DFT results

Q: What does HSE06 on r²SCAN geometries give for SiGe (F-43m) with In on 3.12% of the Ge sites (7.3×10²⁰ cm⁻³) (ordered alloy, periodic array of neutral dopants, at the undoped r2SCAN lattice, no spin-orbit coupling) (remark: not checked against measurements)?
A: The depth of E_F below the valence-band edge for rigid undoped-host bands with the same hole count is 0.291 eV and the density of states at the Fermi energy for a rigid-band model of the pristine host with equal hole density is 4e+21 per eV per cm³.

Q: What does HSE give for Ag_C in diamond (carbon) (μ_i = μ_i(pure element) for every species) (remark: not checked against measurements)?
A: The formation energy for E_F in the middle of the band gap is 14.88 eV, the energetically most favorable charge state, Fermi level halfway between VBM and CBM is 0.00 e, the charge-state +2 formation energy (E_F at the VB maximum) is 13.08 eV, the charge-state +1 formation energy (E_F at the VB maximum) is 13.46 eV, the charge-state 0 formation energy (E_F at the VB maximum) is 14.88 eV and the charge-state -1 formation energy (E_F at the VB maximum) is 18.25 eV.

Task: estimate the GGA-PBEsol result for Cu self-diffusion along the coincidence interface of Cu(111) with C-terminated 3C-SiC(-1-1-1) (13:9 coincidence cell, rotation angle 13.9°, SiC strained by -1.4% and -1.4%) (remark: the same calculation in r2SCAN missed its lab check; an idealized interface; may depend on the cell's width).
Answer: activation energy difference relative to bulk diffusion, along the easiest direction -0.78 eV

Q: What does HISS give for interstitial Si in β-Si3N4 (P63/m) (net spin 0 μB at charge +2 and 1 μB at charge +1) (remark: such values missed their lab check)?
A: The E_em^vert (e⁻ capture, initial q = +2) is 3.20 eV, the Franck-Condon photoionization energy for electron release from charge +1 is 4.83 eV, the vertical PL energy, valence band hole captured by the defect at q = +1 is 1.80 eV and the vertical hole photoionization energy of the defect in charge state +2 is 3.43 eV.